{"compound": "Ni₄AgPdSn₈", "space_group": "C2/m", "system": "biaxially strained by -3% in the (001) plane, cell otherwise fixed", "method": "r²SCAN+rVV10", "DOS near E_F (about ±0.4 eV) [states/eV per atom]": 0.294, "energy relative to the unstrained structure [meV per atom]": 29.16, "mean in-plane stress (negative in compression) [GPa]": -8.779}
{"compound": "C3I6", "space_group": "P-1", "method": "HSE06+D3(BJ)", "remark": "doubtful", "harmonic mean of the directional hole effective masses [m₀]": 1.119}